compound	symmetry	case	functional	remark	result
tetragonal AgMg2InTe4	#121	-	r2SCAN+rVV10	-	rms vibrational amplitude of silver along a single axis at T = 298 K 0.180 Å; rms vibrational amplitude of magnesium along a single axis at T = 298 K 0.147 Å; rms vibrational amplitude of indium along a single axis at T = 298 K 0.135 Å; rms vibrational amplitude of tellurium along a single axis at T = 298 K 0.134 Å
monoclinic ordered Sc0.125Al0.875N	#8	temperature: 600 K	r2SCAN meta-GGA	-	cubic anharmonic force as a percentage of the harmonic force at classical thermal displacements 17; percent 4-phonon contribution to τ⁻¹ of heat-carrying phonons 5
pseudobrookite-type Ga2TiO5	-	conduction electrons	r2SCAN + spin-orbit coupling	-	(S²σ/τ)_max at T = 300 K 5.5 ×10¹⁰ W/(m K² s); (S²σ/τ)_max at T = 600 K 16 ×10¹⁰ W/(m K² s); (S²σ/τ)_max at T = 900 K 25 ×10¹⁰ W/(m K² s)
rhombohedral CuMgF6	#148	-	HSE06 hybrid DFT	-	optical dielectric constant 3.44; index of refraction 1.85; birefringence 0.074; reflectance in the transparent region below the gap 0.090; electronic dipole polarizability 9.66 Å³ per formula unit
orthorhombic ZnGeAsP	#24	-	r2SCAN meta-GGA	-	maximum TSM electromechanical coupling k² 0.1 %; maximum effective transverse piezoelectric stress constant of a clamped thin film 0.13 C/m2; highest figure of merit for piezoelectric energy harvesting 0.1 GPa
rhombohedral Al3O3N	#166	temperature: 300 K	r2SCAN meta-GGA	-	cubic anharmonic force as a percentage of the harmonic force at classical thermal displacements 12; percent 4-phonon contribution to τ⁻¹ of heat-carrying phonons 3; percent of lattice heat conduction due to interband phonon tunneling 2
Y2CrO6	I-42m	-	r2SCAN meta-GGA	signs depend on the cell's orientation	Pockels coefficient r63 1.90 pm/V; Pockels coefficient r41 1.58 pm/V
tetragonal AlVMoO6	#102	temperature: 600 K	r2SCAN+U	-	phonon frequency below which 50% of the heat is carried 96 cm⁻¹; phonon frequency below which 90% of the heat is carried 300 cm⁻¹
rhombohedral Ba3MnUS6	#167	temperature: 600 K	r2SCAN+rVV10	-	frequency at 50% cumulative lattice thermal conductivity for 100 nm grains 44 cm⁻¹; frequency at 90% cumulative lattice thermal conductivity for 100 nm grains 151 cm⁻¹
rhombohedral SiAsSe3	#148	temperature: 300 K	r2SCAN+rVV10	-	phonon frequency below which 50% of the heat is carried 34 cm⁻¹; phonon frequency below which 90% of the heat is carried 96 cm⁻¹
monoclinic BaSrPtO3	#12	-	r2SCAN meta-GGA	-	wavenumber ν̃ of the most intense IR line 596 cm⁻¹; infrared intensity I_IR of the strongest IR-active phonon 1394 km/mol; total IR intensity 4042 km/mol; max. polar LO freq. 692 cm⁻¹
monoclinic PtGeSe4	#12	-	r2SCAN+rVV10	without LO-TO splitting	highest optical phonon frequency at Γ 251 cm⁻¹
orthorhombic Ag3TaTe2Se2	#35	-	r2SCAN + spin-orbit coupling	-	a-axis electrical conductivity per relaxation time σ/τ of the undoped material at 900 K 0.0013 ×10¹⁸ per Ω m s; intrinsic b-axis conductivity per unit relaxation time (σ_b/τ) at T = 900 K 0.0011 ×10¹⁸ per Ω m s; intrinsic σ/τ along c at 900 K 0.00092 ×10¹⁸ per Ω m s
rhombohedral Tl3HfF7	#160	-	r2SCAN meta-GGA	-	V/N 18.8 Å^3/atom
monoclinic CrMo2Se4S2	#7	temperature: 300 K	r2SCAN+rVV10	-	cubic anharmonic force as a percentage of the harmonic force at classical thermal displacements 13; percent 4-phonon contribution to τ⁻¹ of heat-carrying phonons 3; percent of lattice heat conduction due to interband phonon tunneling 1
Lu2TiO5	Pnma	at 300 K	r2SCAN meta-GGA	-	frequency at 50% cumulative lattice thermal conductivity for 100 nm grains 71 cm⁻¹; frequency at 90% cumulative lattice thermal conductivity for 100 nm grains 290 cm⁻¹